{"compound": "Si(110) with a monolayer of H (one on each outermost Si atom)", "system": "etch step (*Si)(*SiH)2Si• + CHF3(g) → (*Si)(*SiH)2SiF + CHF2(g) (the dangling bond taking F from CHF3), 1.25 nm² cell", "method": "RPBE//r2SCAN+rVV10", "remark": "r2SCAN+rVV10 missed its lab check on barriers; semilocal DFT tends to lower or remove radicals' barriers", "reaction barrier measured from the adsorbed initial state [eV]": 1.08, "E(TS) − E(separated reactants) [eV]": 1.18, "reverse activation energy relative to the adsorbed products [eV]": 1.37, "overall activation barrier including desorption (largest uphill energy difference from any state to a later one) [eV]": 1.18}
{"compound": "clean monoclinic ZrO₂(001) surface", "system": "etch step *Zr + *OH + HCl(g) → *Zr-Cl + H2O(g) (HCl turning OH into H2O; once the site has reacted with 1 HCl), 1.07 nm² cell", "method": "HSE06-D3(BJ)//r2SCAN+rVV10", "remark": "not checked against measurements; a lower path may exist; the reference surface relaxed to a lower form; the surface is metastable, as it has a lower form", "ΔE‡ from an intermediate [eV]": 0.47, "E(TS) − E(separated reactants) [eV]": -0.30, "reverse barrier from an intermediate [eV]": 0.45}
{"compound": "(0001)-oriented β-Si₃N₄ covered by NH₂ and NH species at respective areal densities of 6.0 and 6.0 per nm²", "system": "etch step (*N)2(*NH)Si(CF3) + HF(g) → (*N)2SiF(CF3) + *NH2 (HF breaking the Si-N back bond (to *NH)), 1.50 nm² cell", "method": "RPBE//r2SCAN+rVV10", "remark": "r2SCAN+rVV10 missed its lab check on barriers; a higher saddle may lie on the way; the path runs on past a lower adduct", "reaction barrier measured from the adsorbed initial state [eV]": 2.17}
{"compound": "amorphous SiO₂ with a surface OH concentration of 4.1 per nm²", "system": "reaction O-H* + O-TiI3* → (O)2TiI2* + HI (later ligand exchange; following O-H* + TiI4 → O-TiI3* + HI; the grafted Ti is bonded to one O and one OH of the surface), 1.45 nm² cell", "method": "ωB97M-V//r2SCAN+rVV10", "remark": "r2SCAN+rVV10 missed its lab check on barriers; one patch of a glass that a learned potential made", "activation energy [eV]": 0.61, "reverse activation energy from the adsorbed products [eV]": 0.47}
{"compound": "Ge(110) surface with all other surface sites capped by H", "system": "reaction SnH3* + H* → SnH2* + H2(g) (elimination from an adsorbed fragment; the group's H leaves with the other site's H) at two bonded surface atoms (Ge-SnH3 and Ge-H), 1.36 nm² cell", "method": "HSE06-D3(BJ)//r2SCAN+rVV10", "remark": "not checked against measurements", "activation energy [eV]": 1.51, "reverse activation energy from the adsorbed products [eV]": 0.32}
{"compound": "chlorinated rutile TiO₂(110) (2.6 terminal Cl/nm², 2.6 bridging Cl/nm²)", "system": "etch step *TiCl + HF(g) → *TiCl-F + H (on 1 O) (HF splitting its H-F bond), 1.15 nm² cell", "method": "rev-vdW-DF2//r2SCAN+rVV10", "remark": "not checked against measurements; a barrierless path may exist; a higher saddle may lie on the way; includes the strain of a crowded layer; sensitive to the slab's thickness; the saddle covers only a later part of the step; the saddle may be that of another motion", "reaction barrier with respect to the adsorbed reactant [eV]": 0.31, "energy of the transition state relative to the isolated reactants [eV]": -0.49}
{"compound": "bare (0001) surface of α-Al₂O₃", "system": "ligand transfer O* + Hacnac → O-H* + acnac* (acnac = 4-iminopent-2-en-2-olate), which hands acnac to a top Al atom (originally bonded to 3 O), 1.37 nm² cell", "method": "ωB97M-V//r2SCAN+rVV10", "remark": "not checked against measurements", "reaction barrier with respect to the adsorbed reactant [eV]": 0.50, "energy of the transition state relative to the isolated reactants [eV]": -2.04, "reverse barrier [eV]": 0.90}
{"compound": "Si₀.₅Ge₀.₅(100)-2×1 with one H saturating the dangling bond of each dimer atom", "system": "etch step (*Si)GeH3 → *SiH + GeH2(g) (GeH2 leaving; once the site has reacted with 2 H2), at the Ge that starts bonded to H at 1.53, H at 1.53, H at 1.54 and Si at 2.40 Å, whose 1.53 Å bond breaks, whose 2.40 Å bond breaks, 1.22 nm² cell", "method": "HSE06-D3(BJ)//r2SCAN+rVV10", "remark": "r2SCAN+rVV10 missed its lab check on barriers; a lower path may exist; one random arrangement of the alloy; the products lie above the transition state; the saddle covers only part of the step", "activation energy [eV]": 1.47, "overall activation barrier including desorption (largest uphill energy difference from any state to a later one) [eV]": 2.09}
{"compound": "otherwise clean GaAs(001)-β2(2×4)", "system": "reaction AsH3(g) + CH3* → AsH2* + CH4(g) (exchange with a surface group; the molecule's H atom bonds to the surface group's C atom, and the rest of the molecule stays on the surface) at a surface Ga atom at the trench's edge, a neighbouring As bears H, 2.55 nm² cell", "method": "ωB97M-V//r2SCAN+rVV10", "remark": "not checked against measurements", "activation energy with respect to the adsorbed reactant [eV]": 1.45, "apparent activation energy (TS relative to the separated reactants) [eV]": 0.78, "overall barrier height, largest energy difference between any state and a later, higher one, counting desorption [eV]": 1.45}
{"compound": "amorphous phase of CaMgSi₂O₆", "system": "reaction Ca-O + H2 → Ca-H + H-O of one molecule with one Ca-O bond, at one 2.33 Å bond picked as typical, with the attacked Ca bonded to 8 O, and the leaving O to 1 Si, 1 Mg and 2 Ca at angles of 84°, 91° and 140° to the bond", "method": "r2SCAN on r2SCAN+rVV10 geometries", "remark": "barely checked against measurements; a learned potential made the glass; other bonds change too; probably about 0.2 eV too low, to judge by coupled cluster on molecules; the search is unsure in glasses with a metal; includes the molecule's move from another atom, where it may react more easily", "transition-state energy above the molecule's lowest state beside the bond [eV]": 1.51}
{"compound": "hydroxylated bixbyite In₂O₃(111) surface with a bridging OH density of 3.4 nm⁻²", "system": "reaction OH* + EtOH → OEt* + H2O (surface group's replacement), 1.78 nm² cell", "method": "HSE06-D3(BJ)//r2SCAN+rVV10", "remark": "not checked against measurements; the barrier may be largely the molecule's release from another site", "activation energy with respect to the adsorbed reactant [eV]": 0.48, "apparent activation energy (TS relative to the separated reactants) [eV]": -0.78, "reverse barrier from an intermediate [eV]": 0.29, "overall barrier height, largest energy difference between any state and a later, higher one, counting desorption [eV]": 1.07}
{"compound": "bare monoclinic WO₃(001)", "system": "reaction HfCl4 → HfCl3* + Cl* (dissociative adsorption), 1.08 nm² cell", "method": "ωB97M-V//r2SCAN+rVV10", "remark": "r2SCAN+rVV10 missed its lab check on barriers; the saddle may be that of another motion", "activation energy with respect to the adsorbed reactant [eV]": 0.44, "apparent activation energy (TS relative to the separated reactants) [eV]": -1.09, "reverse barrier [eV]": 0.17, "effective energy barrier (largest climb from any state to any later state on the path) [eV]": 0.44}